baddeleyite (O2Zr), La–Si defect pair (La_Zr–Si_Zr); HSE06 (remark: the host may rearrange around La_Zr–Si_Zr(+2); the host may rearrange around La_Zr(+2)); binding energy E_b for Fermi level at the host's own trapped hole's level (energy released on pairing): 0.72 eV